Computed values

Ba4Mo2S5O3 (C2/m) by r2SCAN meta-GGA => calculated band gap 0.00 eV
Sr2RhZn (R3m), (11-20) surface, 4.3 Å film by HSE06 hybrid DFT => calculated band gap 0.00 eV
RuPtNi2Al2 (110) (P4mm), 7.9 Å thin film by DFT (PBEsol) => calculated band gap 0.00 eV
IrNiSe4 (C2/m), sheet, 1 layer by HSE06+D3(BJ) => calculated band gap 0.00 eV
Sn2CdS3 (I4/mmm) by DFT (PBEsol) => calculated band gap 0.00 eV
Ti3Nb2Ru5 (101) (P4/mmm), 12.0 Å thin film by HSE06 hybrid DFT => calculated band gap 0.00 eV
Sc2In2GaN5 (110) (C2/m), 12.1 Å thin film by r2SCAN meta-GGA => calculated band gap 0.99 eV
LaRhAl2, film, in (001) orientation,, thickness ≈ 11 Å, indices referred to the ordered cell, In substituted for the outermost Al by HSE06 hybrid DFT => calculated band gap 0.00 eV
SrTl3 (Pm-3m) by r²SCAN+SOC => calculated band gap 0.00 eV
ilmenite-type sodium manganese trichloride by HSE06 hybrid DFT => calculated band gap 5.21 eV
LuFeNO (110) (P4/mmm), 6.9 Å thin film by DFT (PBEsol) => calculated band gap 0.00 eV
Ca2Pd2Ag (100) (Immm), 4.5 Å thin film by HSE06 hybrid DFT => calculated band gap 0.00 eV
Ge2SbTe4 (110) (C2/m), 3.9 Å thin film by HSE06 hybrid DFT => calculated band gap 0.00 eV
ZrMo4, (100) film, about 7 Å thick ({210} on the underlying cubic axes), with Cr for the outermost Mo by DFT (PBEsol) => calculated band gap 0.00 eV
FeSN (Pmn21) by DFT-LDA => calculated band gap 0.00 eV
Ti3NiAg2Al15 (Cm) by HSEsol => calculated band gap 0.00 eV